DFT results

compound, system, method, remark, result
amorphous InGaZnO4 of low density (4.75 g/cm³), "Zn atom (neighbours O at 1.85, 1.85 and 2.09 Å; H at 1.68 Å; nearest metal Ga at 3.10 Å; 1.68 Å from the defect) at interstitial H (charge 0; as H on metal; nearest metals Zn at 1.7 Å, Ga at 2.0 Å, Zn at 3.3 Å, Zn at 3.7 Å and In at 3.7 Å)", HSE06 on r²SCAN geometries, a learned potential made the glass; the structure isn't a minimum in HSE06; the isotropic part lacks core polarization; this form is never the stable one in HSE06, isotropic ⁶⁷Zn hyperfine coupling constant -91.0 MHz; smallest-magnitude principal component of the zinc-67 hyperfine interaction -78.0 MHz; principal ⁶⁷Zn HFCC (middle in magnitude) -81.0 MHz; principal value of A(⁶⁷Zn) with the largest magnitude -114 MHz
WBr3 adsorbate on the silicon-terminated (112) face of tetragonal-phase WSi2, -, detailed balance with unit sticking on RPBE//rev-vdW-DF2, the same calculation in rev-vdW-DF2 missed its lab check on binding energies, log10 k_des(200 °C) in s⁻¹ -24.8; log10 k_des(300 °C) in s⁻¹ -17.3; log10 k_des(400 °C) in s⁻¹ -12.1
Ag + Te system (two neutral atoms in free space), "lowest-energy state found, separate α and β spatial orbitals", scalar-relativistic r²SCAN, -, S² expectation value at an internuclear distance of 0.8 Å 0.76; S² expectation value at an internuclear distance of 0.9 Å 0.75; S² expectation value at an internuclear distance of 1 Å 0.75; S² expectation value at an internuclear distance of 1.1 Å 0.76; S² expectation value at an internuclear distance of 1.2 Å 0.76; S² expectation value at an internuclear distance of 1.3 Å 0.76
"clean Si(001)-2×1, with one C atom in the nearest like top site that isn't bonded to the site", "reaction BH3(g) → BH2* + H* (dissociative adsorption) at the two atoms of one dimer (bare Si and bare Si), 2.36 nm² cell", rev-vdW-DF2//r²SCAN+rVV10, r2SCAN+rVV10 missed its lab check on barriers, activation energy with respect to the adsorbed reactant 0.06 eV; energy of the transition state above the separated reactants -1.91 eV; reverse activation barrier Ea(rev) 0.04 eV